DFT results

At the r²SCAN molecular dynamics level, one impact of a neutral 5 eV H atom on F-passivated 2×1 Si(100) surface with each dimer atom capped by a single F (incident along the normal, aimed at a point 0.1 Å from the highest Si atom, on a line that passes 0.59 Å from F 1.5 Å above the top and 0.10 Å from Si at the top, slab at 0 K, depths below the host's highest atom, negative above it) (remark: the total energy wasn't well conserved; one trajectory, not a mean) shows a gain in potential energy (at 13.9 fs) of 0.03 eV, a gain in potential energy (at 16.7 fs) of 3.27 eV, a gain in potential energy (at 30.9 fs) of 0.78 eV, a gain in potential energy (at 47.2 fs) of 0.11 eV, a gain in potential energy (at 66.8 fs) of 1.24 eV and a gain in potential energy (at 86.2 fs) of 1.31 eV.